crystal & symmetry & functional & average interband ε₂ between 800 and 2500 nm \\
\hline
Cu$_{2}$Au$_{3}$ & I4/mmm & r2SCAN & 10 \\
YHf$_{2}$In$_{4}$ & I4/mmm & r2SCAN & 33 \\
V3AsN & Cmcm & r2SCAN & 42 \\
LaMgGa$_{2}$ & Pnma & r2SCAN & 25 \\
Sr2PtAu & P4/mmm & r2SCAN & 8.8 \\
MgAu11 & Cmmm & r2SCAN & 23 \\
Zr$_{6}$IrIn$_{2}$ & P$\bar{6}$2m & r2SCAN & 32 \\
RuPdGa$_{2}$ & P4/mmm & r2SCAN & 17 \\
RhIr$_{2}$Ga$_{8}$ & C2/m & r2SCAN & 36 \\
Rh$_{7}$Bi$_{4}$S$_{4}$ & C2/m & r2SCAN & 35 \\
MoPd4Pt5 & P4/mmm & r2SCAN & 71 \\
YV$_{2}$B$_{6}$ & P6/mmm & r2SCAN & 23 \\